{"compound": "ordered Ge0.5Si0.5O2", "space_group": "Pc", "method": "DFT (LDA)", "length of lattice vector a [Å]": 4.975, "b-axis lattice constant [Å]": 5.034, "c-axis length [Å]": 8.528, "crystallographic density Dx [g/cm^3]": 3.151, "mean nearest-neighbor separation [Å]": 1.640, "cell angle beta (conventional cell) [degrees]": 125.6}
{"compound": "YInN2", "space_group": "Cm", "method": "DFT (PBEsol)", "mean atomic volume [Å³ per atom]": 13}
{"compound": "In4GaPSb4", "space_group": "Cm", "system": "+2% biaxial strain in the (010) plane", "method": "DFT (r2SCAN)", "strain energy Es [meV atom⁻¹]": 7.257, "direction-averaged in-plane stress σip (positive for tension) [GPa]": 1.872}
{"compound": "As2Sb2S3Te3", "space_group": "C2/m", "method": "PBE+D3(BJ)", "formation energy from the elements [eV atom⁻¹]": -0.1}
{"compound": "Zr2OsCu", "space_group": "P4/mmm", "method": "DFT (PBE)", "electronic DOS in a window of about ±0.2 eV centered on the Fermi energy [states/eV per atom]": 0.806, "average vF [10⁵ m/s]": 3.231}
{"compound": "CdCuO2", "space_group": "P3m1", "system": "uniaxial strain ∥ [0001]: +0.8%", "method": "DFT (LDA)", "remark": "doubtful", "strain energy Es [meV atom⁻¹]": 0.268, "uniaxial stress (tension positive) [GPa]": 0.992}
{"compound": "GaAl2As3", "space_group": "Cmcm", "method": "DFT (PBE)", "length of lattice vector a [Å]": 4.310, "b-axis lattice constant [Å]": 22.25, "c-axis length [Å]": 5.747, "crystallographic density Dx [g/cm^3]": 4.199, "mean nearest-neighbor separation [Å]": 2.477, "shortest center-to-vertex distance in the Ga coordination polyhedron [Å]": 2.490}
{"compound": "Pb2MgH6", "space_group": "I4/mmm", "method": "PET-OMAD-S (machine-learned potential)", "mean atomic volume [Å³ per atom]": 12}